{"formula": "gallium nitride", "case": "Nᵢ–P(N) center, q = -1", "xc": "r²SCAN", "remark": "such values missed their lab check, which had only other elements", "initial-state Ga 2p core-level binding energy shift relative to the pristine crystal for an atom 2.0 Å from the defect center [eV]": -0.51, "initial-state Ga 2p core-level binding energy shift relative to the pristine crystal for an atom 2.2 Å from the defect center [eV]": -0.55, "initial-state Ga 2p core-level binding energy shift relative to the pristine crystal for an atom 2.5 Å from the defect center [eV]": -0.41, "initial-state Ga 2p core-level binding energy shift relative to the pristine crystal for an atom 2.6 Å from the defect center [eV]": -0.64, "initial-state Ga 2p core-level binding energy shift relative to the pristine crystal for an atom 2.7 Å from the defect center [eV]": -0.36, "initial-state Ga 2p core-level binding energy shift relative to the pristine crystal for an atom 3.4 Å from the defect center [eV]": -0.28}